Computed values

formula, space group, theory, remark, energy relative to the composition-weighted average of ZnHfO3 and ZnGeO3 in their R3c forms [meV atom⁻¹]
Zn2HfGeO6, R3, r2SCAN, doubtful: it includes the strain energy of another functional's geometry, -5.500